Calculated properties

| compound | space group | method | result | measured |
|---|---|---|---|---|
| orthorhombic Li₂PdH₃ | Immm | r2SCAN | volume 9 Å³ per atom | - |
| Ca2TaN3 | C2/m | LDA | formation energy -1.6 eV per atom | - |
| BiAlO3 | P4mm | r2SCAN | density 7.99 g/cm³; energy above competing phases 53 meV/atom; cohesive energy 5.13 eV/atom | BiAlO3 (perovskite, R3c): density 8.201 g/cm³ (from unit-cell volume) |
| monoclinic Li₂PdI₆ | C2/m | HSE06 with spin-orbit coupling | computed band gap 1.4 eV | - |